DFT results

crystal	space group	functional	real part of the relative permittivity at 633 nm	Im(ε) at 633 nm
tetragonal Hg₂PaCl₅	I4/mmm, tetragonal	r2SCAN+rVV10	1.7	0.16
tetragonal Pd₅Pt₄Si₄	I4/m, tetragonal	r2SCAN	-3.0	19
hexagonal Nb₂BAs	P6₃/mmc, hexagonal	r2SCAN	3.4	15
orthorhombic NiBi₃	Pnma, orthorhombic	r2SCAN+rVV10	-0.34	25
tetragonal Y₃Ag	P4/mmm, tetragonal	r2SCAN	-3.6	14
tetragonal TiAgZn₄	P4/mmm, tetragonal	r2SCAN	0.28	23
Sr2Cu3ZnAl4	P-4m2	r2SCAN	-11	12
Sr3Zn3Si2	Cmcm	r2SCAN	1.6	17
CoRuGa2	P4/mmm	r2SCAN	-1.2	20
tetragonal CaMgAu	P4/nmm, tetragonal	r2SCAN	-12	14
La2Ni3PdGa4	P-4m2	r2SCAN	-6.4	17
Hf2RhPd	C2/m	r2SCAN	1.7	19
rhombohedral Sr₃Pd₇Si₂	R3̄m, rhombohedral	r2SCAN	-3.3	15
tetragonal ZrPdPtZn	I4̄m2, tetragonal	r2SCAN	5.7	22
YPdGe2	Cmcm	r2SCAN	1.9	15
cubic Ba₄Bi₃InO₁₂	Im3̄m, cubic	r2SCAN	2.6	0.32
tetragonal NbV₂Mo₃	P4/mmm, tetragonal	r2SCAN	-1.4	28
cubic V₆RhSi	Pm3̄, cubic	r2SCAN	-13	35
tetragonal Sr₂Pd₃AuAl₄	P4̄m2, tetragonal	r2SCAN	-14	12
orthorhombic HfTiNi	Cmcm, orthorhombic	r2SCAN	-3.4	20
orthorhombic CaSc₅Ag₆	Immm, orthorhombic	r2SCAN	-2.8	7.2
orthorhombic Ba₂Pt₅Cu₅	Pmmm, orthorhombic	r2SCAN	0.90	28
TiNiRuRh	Pmmm	r2SCAN	5.0	44
monoclinic La₂Cu₂In₃	C2/m, monoclinic	r2SCAN	-6.3	21
orthorhombic V₆IrGa	Amm2, orthorhombic	r2SCAN	-4.7	30
hexagonal CaAs	P6₃/mmc, hexagonal	r2SCAN+rVV10	2.1	0.50
orthorhombic ScSnSe₃	Cmc2₁, orthorhombic	r2SCAN+rVV10	13	6.1
tetragonal MgZr	P4/nmm, tetragonal	r2SCAN	-5.4	28
Pd4CuAl	C2/m	r2SCAN	-9.0	17
monoclinic Y₆As₂PSe₃	C2/m, monoclinic	r2SCAN	2.5	1.2
hexagonal Ti₂NiAs₂	P6₃/mmc, hexagonal	r2SCAN	4.7	19
BaAuIn6	P4/mmm	r2SCAN	-2.0	25